Ca1 Li1 S3 Y1 (C2/m); r2SCAN shifted to the HSE06 gap; computed onset above band gap 0.83 eV; onset of direct absorption at 10 per μm 3.74 eV; direct absorption at 589 nm 0.00 per μm; efficiency of an ideal solar cell 0.5 μm thick by direct absorption 3.4 %
Cr8 Cu3 Se16 Zn1 (R3m); r2SCAN meta-GGA; bulk modulus 80 GPa